Calculated properties

HSE06+D3 run on C₄H₁₂Al₂B₁₂Cl₁₂ (P2₁/c) finished: shortest B–neighbor distance in the first coordination shell = 1.747 Å, longest B bond length in the first coordination shell = 1.812 Å